YIrSn [P-62m] by r²SCAN+rVV10 → B0 133 GPa
Mg3Fe3Ti2O12 [P1] by r2SCAN meta-GGA → net spin moment 0.6 μ_B/atom
CuTa3S6 [C2/m] by r2SCAN meta-GGA → density ρ 6.81 g/cm³, energy relative to competing phases 27 meV atom⁻¹, cohesive energy Ec 5.64 eV/atom, electronic density of states at the Fermi level N(EF) 0.49 per eV per atom
PdSnF8 [I4/mmm] by HSE06 hybrid DFT → calculated lowest direct bandgap 2.00 eV
(CO2)(Cl2) [R-3m] by r²SCAN+D4 → net spin moment 0.0 μ_B/atom
Ba3Sm4O9 [R3] by HSE06 hybrid DFT (remark: 4f levels left out) → calculated band-gap energy 4.7 eV
Cr3OsO8 [Cmmm] by r2SCAN meta-GGA → largest local moment 2.07 μ_B, μ_0M_s 0.00 T, unsigned degree of spin polarisation at EF 0.0 %, magnetic energy difference ΔE = E_other − EFM (lowest-energy other order) -36 meV per magnetic atom
Li3TlF6 [R3] by HSE06 hybrid DFT → calculated lowest direct bandgap 5.30 eV
K2P2S6 [Immm] by r²SCAN+rVV10 → B0 17 GPa
Na5LaP8O24 [P422] by r2SCAN meta-GGA → volume per atom 13 A^3/atom
K3N2O2(N3) [P-1] by r2SCAN meta-GGA → calculated lowest direct bandgap 3.39 eV
Ba3Pt [R-3] by HSE06 hybrid DFT → net spin moment 0.0 μ_B/atom
triuranium heptoxide [Immm] by r2SCAN meta-GGA → density ρ 11.66 g/cm³, energy relative to competing phases 174 meV atom⁻¹, cohesive energy Ec 7.02 eV/atom, electronic density of states at the Fermi level N(EF) 0.37 per eV per atom [measured: U3O7 (β): density = 11.39 g/cm³]
NaCu3S2 [P-42m] by GGA-PBEsol → density ρ 3.76 g/cm³
CsPH2 [Amm2] by DD-RSH-CAM with spin-orbit coupling → calculated band-gap energy 3.7 eV
ilmenite-type potassium metaantimonate by r2SCAN meta-GGA → density ρ 4.51 g/cm³, energy relative to competing phases 6 meV atom⁻¹, cohesive energy Ec 4.16 eV/atom